DFT results

Hg$_{4}$SeTe$_{4}$Zn (P1) | PET-OMat-S+D3(BJ) (machine-learned potential) | transverse elastic wave velocity in the polycrystal 1.396 km s⁻¹ | θ$_{D}$ from the mean sound velocity 146.5 K
cadmium sulfide (CdS) (Cm), P on the S site (P$_{S}$) (site 4 of 6), 1/24 substitution | r2SCAN | a 7.187 Å | lattice parameter b 4.150 Å | cell parameter along the c axis 20.58 Å | mean distance between the dopant and its 4 nearest neighbours 2.525 Å | change in average atomic volume 0.056 %
B$_{6}$BrK$_{3}$O$_{10}$ (R3m), Sr on the K site (Sr$_{K}$), 1/6 substitution | BLYP | total spin magnetic moment of the cell 1 μB | largest local magnetic moment (spin contribution) 0.193 μB
AsSc$_{4}$Se$_{4}$ (I4/m), (110) surface plane, thickness t = 18.0 Å | GAM | calculated E$_{g}$ 0.00 eV
GaNi$_{4}$Zn$_{3}$ (Pmma), neutral Ga-site vacancy (V$_{Ga}$), calculated in a cell of 32 atoms | LDA | DOS within ~0.4 eV of E$_{F}$ 0.471 states/eV per atom
Au$_{2}$BiSr$_{2}$ (P4/mbm), Pt on the Au site (Pt$_{Au}$), 1/12 substitution | HSE06 (remark: doubtful: it includes the strain energy of another functional's geometry) | substitution energy E$_{sub}$ -0.23 eV
CoInNi$_{2}$Sb (P$\bar{6}$m2), Sn on the In site (Sn$_{In}$), 1/6 substitution | HSE06 (remark: doubtful: the cells may be in different spin or electronic states, so their differences needn't come from the stated change) | DOS within ~0.4 eV of E$_{F}$ 0.270 states/eV per atom
Ge$_{7}$Si$_{6}$Sn$_{3}$ (Cm), neutral Sn-site vacancy (V$_{Sn}$) (site 2 of 3), calculated in a cell of 32 atoms | r2SCAN | average nearest-neighbor outward relaxation at the defect site -0.749 Å | maximum host-atom displacement 2.639 Å